Sb2AsS2 [No. 12], (20-1) face by DFT-r2SCAN (remark: on (20−1), next to As and Sb) => E_a(H2(g) dissociative adsorption, r2SCAN) 1.61 eV, adsorption energy ΔE_ads of H2 dissociated into neighboring fragments, calculated with r2SCAN 1.38 eV, H2 dissociation TS energy (r2SCAN) 1.61 eV